* CH4/α-Al2O3(1-102) (clean surface), 0.82 intact molecules per nm²: rev-vdW-DF2//r2SCAN+rVV10 adsorption energy (negative if bound) -0.24 eV
* *CHCHCHCC + *O → *CCHCHCC + *OH on Ir(100): harmonic transition-state theory on RPBE//rev-vdW-DF2 log10 of the backward rate constant in s⁻¹ (300 °C, per site at unit coverages) 10.1
* monoclinic HfO2 in P21/c, Ba on Hf's site next to interstitial F, charge 0, spin 1/2, about C1 symmetry, nucleus: Hf with 7 O at 2.05 to 2.26 Å, 2.23 Å from the atom with the most spin: r2SCAN on HSE06 geometries (remark: a lower, rearranged state exists) net spin on the atom (in its Voronoi cell) -0.008 electrons
* bare W(110) surface, C atom (bonded to H, N and 2 C; one of 2 alike) of intact adsorbed SiH3(NiPr2), surface coverage 0.88 nm⁻²: RPBE ΔSCF on r2SCAN+rVV10 geometries (remark: not checked against measurements; partly dissociated, with a bond stretched by over 18%; at best metastable, as a reacted form is lower; the hole is probably overscreened in this small cell; a charge-transfer final state, so the main line may lie higher) core-level C 1s binding-energy shift (relative to C bonded to H, N and 2 C in gaseous SiH3(NiPr2), after adding the adsorbate-free surface's work function) -0.81 eV
* the reaction Pt(CH3)2(Cp)* → Pt(CH3)2* + (Cp)* on Pt(111): harmonic transition-state theory on r2SCAN+rVV10//rev-vdW-DF2 (remark: the same calculation in rev-vdW-DF2 missed its lab check on barriers; an adsorbate's ring lies on the surface, and has nearly left its metal) log10 of the forward rate constant in s⁻¹ (200 °C) 8.8, log10 of the forward rate constant in s⁻¹ (300 °C) 9.6, log10 of the forward rate constant in s⁻¹ (400 °C) 10.3
* quartz (SiO2) in P3221, complex formed by the lithium interstitial and a magnesium-for-silicon substitution, charge +1, spin 1, about C2 symmetry, nucleus: Si with 4 O at 1.59 to 1.68 Å, 1.68 Å from the atom with the most spin, mean of 2 alike: HSE06 (remark: the ground state is unsure) net spin on the atom (in its Voronoi cell) -0.012 electrons, net s spin on the atom (in its PAW sphere) -0.004 electrons, net p spin on the atom (in its PAW sphere) -0.011 electrons, net d spin on the atom (in its PAW sphere) -0.003 electrons
* In2O3 in Ia-3, C-type structure, [11-1] shear on the (011) plane, all other stress components zero: r²SCAN strain normal to the plane (at 1.4% shear strain) 0.0 %, strain normal to the plane (at 3.5% shear strain) 0.0 %, strain normal to the plane (at 7% shear strain) -0.1 %, strain normal to the plane (at 10.5% shear strain) -0.2 %, strain normal to the plane (at 14% shear strain) -0.3 %, strain normal to the plane (at 17.5% shear strain) -0.4 %
* MoSi2 in I4/mmm, V in solid solution, element-rich limits at μi = μi(pure element) or where a vacancy formation energy reaches zero, other compounds neglected: PBEsol on r2SCAN geometries (remark: not checked against measurements; may not be converged with the cell's size; this route is in doubt) equilibrium activation energy of diffusion as an interstitial, from its most stable site (Mo-rich) 6.52 eV, equilibrium activation energy of diffusion as an interstitial, from its most stable site (Si-rich) 8.33 eV
* reaction Ru(C6H6)(tmm)* → Ru(cyclo[CCHCHCHCHCH])(tmm)* + H* on Ru(0001) precovered with 3.1 tmm per nm², 1.59 nm² cell, tmm: trimethylenemethane: harmonic transition-state theory on rev-vdW-DF2 (remark: this method missed its lab check on clean surfaces' barriers; the barrier may be too high, as the path starts above the reactants' lowest state; may be too fast, as any rise to the separated fragments isn't counted) log10 of the forward rate constant in s⁻¹ (200 °C) -5.7, log10 of the forward rate constant in s⁻¹ (300 °C) -2.6, log10 of the forward rate constant in s⁻¹ (400 °C) -0.4, log10 of the reaction probability per collision from the gas (300 °C, if the layer doesn't block it) -15.2
* gaseous GeMe2F, name: fluorodimethylgermanium: G0W0@ωB97X-D3(BJ)//ωB97X-D3(BJ) (remark: not checked against measurements) binding energy of occupied level 13 (counted from the highest, with levels of like energy grouped) 22.6 eV, binding energy of occupied level 14 (counted from the highest, with levels of like energy grouped) 23.2 eV, binding energy of occupied level 15 (counted from the highest, with levels of like energy grouped) 35.0 eV
* interfacial diffusion of Mg at the Mo(110)/TiN(111) coincidence interface with Ti-terminated TiN, domain-matched at 14:13 surface unit cells, 0.8° twist, TiN carrying strains of 0.2% and -2.7%: RPBE (remark: the same calculation in r2SCAN missed its lab check; an idealized interface) energy of the substitutional Mg above the most stable state of Mg there 0.00 eV, energy of the pair of substitutional Mg and a vacancy on Mo sites above the most stable state of Mg there 2.23 eV, energy of the Mg interstitial or interstitialcy above the most stable state of Mg there 4.53 eV
* amorphous oxide with a metal composition of In:Ga:Zn = 1:3:2, O atom (bonded to 1 In, 1 Ga and 2 Zn; 3.63 Å from the defect) at an O vacancy holding one H (charge +1; as H on metal; the missing O was bonded to 2 Ga and 2 Zn; nearest metals Zn at 1.7 Å, Ga at 1.9 Å, Ga at 2.3 Å, Zn at 2.4 Å and Ga at 3.4 Å): r²SCAN (remark: not checked against measurements; a learned potential made the glass; without the cell's charged background, about 0.2 eV higher per unit of positive charge; with the core hole its sign may differ) initial-state O 1s binding-energy shift (relative to its element's mean in the defect-free film) 0.05 eV, initial-state O 1s binding-energy shift (relative to the same atom without the defect) 0.39 eV
* gaseous Si(NMe2)(OH), name: (dimethylamido)(hydroxo)silicon: binary-encounter-Bethe (BEB) theory on G0W0 levels//ωB97X-D3(BJ) (remark: not checked against measurements) total electron-impact ionization cross section at 70 eV 13.8 Å², total electron-impact ionization cross section at 100 eV 13.4 Å², total electron-impact ionization cross section at 200 eV 10.6 Å², total electron-impact ionization cross section at 500 eV 6.23 Å², total electron-impact ionization cross section at 1000 eV 3.77 Å²
* wurtzite AlN, complex formed by a hafnium-for-aluminum substitution and a germanium-for-aluminum substitution, charge state +1, total spin 1/2, approximate point group C1: HSE06 (remark: this charge is never the stable one) net spin on all the Al atoms 0.14 electrons, net spin on all the Ge atoms 0.23 electrons, net spin on all the Hf atoms 0.19 electrons, net spin on all the N atoms 0.44 electrons
* 4H-SiC in P63mc, complex formed by a magnesium-for-silicon substitution and a magnesium-for-silicon substitution, h and k Si sites, moment 2 μB for q = 0 and 3 μB for q = -1, metastable structure for q = -1: DD-r2SCAN (remark: the spin is unsure; may be a broken-symmetry spin state) transition level above valence band (0/-1) 0.90 eV, transition level below conduction band (0/-1) 2.60 eV
* amorphous indium zinc oxide with an atomic In:Zn ratio of 1:5, In atom (bonded to 5 O; 3.58 Å from the defect) at interstitial H (charge +1; as a hydroxyl; nearest metals Zn at 2.2 Å, Zn at 2.3 Å, Zn at 2.4 Å, Zn at 2.5 Å and Zn at 2.6 Å): LAK on r2SCAN geometries (remark: such values missed their lab check, which had only other elements; a learned potential made the glass) quadrupole coupling C_Q of ¹¹⁵In 154 MHz